Simulation summary

compound	space group	method	result
Ag3SbF8	C222	r²SCAN+rVV10	calculated band-gap energy 1.6 eV
Ba2PdThO6	Fm-3m	r²SCAN	hull distance 14 meV atom⁻¹; energy of cohesion 5.77 eV per atom; volumetric mass density 7.64 g/cc; DFT+SOC formation energy -2.666 eV per atom
ScTi2GaC	P4/mmm	r²SCAN	average Bader volume per Sc atom 10.6 Å³; average Bader volume per Ti atom 11.6 Å³; average Bader volume per Ga atom 28.1 Å³; average Bader volume per C atom 14.6 Å³
barium zinc germanide (BaZn3Ge2)	C2/m	r²SCAN	unscreened Drude plasma energy 3.00 eV; minimum Drude plasma frequency over polarization directions 2.18 eV; lowest plasmon energy 12.04 eV; solar absorptance at zero transmittance 44 %; T_vis of a 10 nm film 16 %; hyperbolic bandwidth 0.00 eV